DFT results

Compound & System & Theory & Δz of surface Cd (positive away from the slab center) [Å] \\
\hline
hcp cadmium(0001) surface & terminated by Cd over Cd & DFT-r2SCAN & -0.12 \\